{"formula": "amorphous fluorinated silicon oxide (SiOF) with 7 at.% fluorine (simulation cell Si36F8O68)", "case": "reaction Si-O + H2O → Si-OH + H-O of one molecule with one Si-O bond, single site chosen for a low-energy TS and product: bond length 1.63 Å, Si under attack bound to 4 O, departing O bound to 2 Si with a bond angle of 123°", "xc": "r²SCAN+rVV10", "remark": "this method missed its lab check on reaction energies; the glass is a bond-switching model", "ΔGr (T = 25 °C, pi = 1 bar for every gas) [eV]": 0.10, "ΔGr (T = 400 °C, pi = 1 bar for every gas) [eV]": 0.71, "ΔGr (T = 900 °C, pi = 1 bar for every gas) [eV]": 1.49}